Calculated properties

- O vacancy near the interface of monoclinic HfO2 with its (001) face on amorphous SiO2, z = 4.8 Å into a-SiO2 (z = 0 at interface 1), bonding neighbors: 2 Si: hybrid DFT (HSE06) (remark: one site in one model) net spin moment (charge state +1) 1 μB, shortest distance across the vacancy, Si-Si (charge state +1) 3.08 Å, largest Hirshfeld spin of one atom, on Si (charge state +1) 0.35 μB
- S-site Ru in free-standing 2H-WS2 single layer: hybrid DFT (HSE06) (remark: such sites, shapes and spins missed their lab check) net spin moment (charge -1) 1 μB, distance from the Ru atom to its nearest neighbour, W (charge -1) 2.56 Å, Bader charge of the Ru atom (charge -1) -0.14 e
- single Bi atom on freestanding 1T-SnS2 monolayer with two S vacancies at nearest sites on opposite faces, in its most strongly bound position: r2SCAN+rVV10 net spin moment 1 μB
- a Si dangling bond (backed by two N and one O) near the interface of SiO2 on Si3N4, 0.7 Å into the amorphous Si3N4 from interface 2: hybrid DFT (HSE06) (remark: one site in one model) net spin moment (charge state 0) 1 μB, length of the Si atom's shortest bond, to O (charge state 0) 1.639 Å, intrinsic atomic orbital (IAO) charge of the Si atom (charge state 0) 1.20 e, largest Hirshfeld spin of one atom, on Si (charge state 0) 0.62 μB
- Se-substitutional Bi in freestanding ML 1T-PtSe2: hybrid DFT (HSE06) (remark: such sites, shapes and spins missed their lab check) net spin moment (charge -1) 0.0 μB, distance from the Bi atom to its nearest neighbour, Pt (charge -1) 2.71 Å, Bader charge of the Bi atom (charge -1) 0.72 e
- N-containing SiO2 on Si(001), Si dangling bond (backed by three Si, a model of the Pb1 centre) near the interface, in the silicon, 0.6 Å away from interface 2: hybrid DFT (HSE06) (remark: one site in one model) net spin moment (charge state +1) 0.00 μB, length of the Si atom's shortest bond, to Si (charge state +1) 2.279 Å, intrinsic atomic orbital (IAO) charge of the Si atom (charge state +1) 0.16 e
- free-standing ML β-ZrNCl containing one O_N point defect: hybrid DFT (HSE06) (remark: a carrier spreads over the cell; such sites, shapes and spins missed their lab check) net spin moment (charge 0) 1 μB, distance from the O atom to its nearest neighbour, Zr (charge 0) 2.17 Å, Bader charge of the O atom (charge 0) -1.39 e
- an O vacancy with 2 N in place of 2 O beside it near the interface of amorphous SiO2 on amorphous InGaZnO4 (model 2), 6.6 Å into the amorphous InGaZnO4 from interface 1: hybrid DFT (HSE06) (remark: one site in one model) net spin moment (charge state +1) 1 μB, largest Hirshfeld spin of one atom, on N (charge state +1) 0.72 μB